{"compound": "TaVSn₂ intermetallic", "space_group": "I4mm", "method": "HSE06 hybrid DFT", "remark": "doubtful: the run may have ended in a false, metastable or unconverged electronic or spin state", "density of states within about 0.4 eV of the Fermi level [states/eV per atom]": 0.557, "highest zone-centre vibration of the computed cell [cm⁻¹]": 288.6, "energy of mixing from VSn and TaSn in the I4/mmm structure [meV/atom]": 7.596}
{"compound": "Ga₄GeSb₂Te", "space_group": "I-42m", "method": "HSE06 hybrid DFT", "calculated band gap [eV]": 0.82}
{"compound": "Fe₃RuCu₂Al₆ intermetallic", "space_group": "I4mm", "method": "r2SCAN meta-GGA", "density [g/cm³]": 6.098, "mean distance to the nearest neighbour [Å]": 2.509, "lattice constant a [Å]": 4.209, "lattice constant c [Å]": 17.14, "mean distance from Fe to its 14 nearest neighbours [Å]": 2.696, "mean distance from Ru to its 14 nearest neighbours [Å]": 2.705}
{"compound": "TaNb₅ intermetallic", "space_group": "C2/m", "method": "GGA-PBEsol", "calculated band gap [eV]": 0.00}
{"compound": "ordered HgS₀.₂₅Se₀.₅Te₀.₂₅", "space_group": "C2/m", "method": "HSE06 hybrid DFT", "density of states within about 0.2 eV of the Fermi level [states/eV per atom]": 0.281}
{"compound": "RhIrCu₄ intermetallic", "space_group": "P4/mmm", "method": "r2SCAN meta-GGA", "density of states within about 0.2 eV of the Fermi level [states/eV per atom]": 0.933, "Drude plasma energy (mean over directions) [eV]": 5.950, "Drude plasma energy (in the basal plane) [eV]": 6.835, "Drude plasma energy (along c) [eV]": 3.572, "resistivity times mean free path, ρλ (mean over directions) [10⁻¹⁶ Ω m²]": 7.620, "resistivity times mean free path, ρλ (in the basal plane) [10⁻¹⁶ Ω m²]": 6.020}
{"compound": "BaSrBiTaO₆", "space_group": "R3", "method": "GGA-PBEsol", "mean electronic relative permittivity": 5.525, "long-wavelength refractive index (mean over directions)": 2.350, "birefringence (extraordinary less ordinary index)": -0.050}
{"compound": "ordered Rb₂S₀.₅Se₀.₅", "space_group": "P4/mmm", "method": "HSE06 hybrid DFT", "calculated smallest direct gap [eV]": 2.785, "shear modulus (Hill average) [GPa]": 7.51, "Young's modulus (Hill average) [GPa]": 19.45, "elastic constant C11 [GPa]": 25.36, "elastic constant C12 [GPa]": 12.37, "elastic constant C13 [GPa]": 9.50}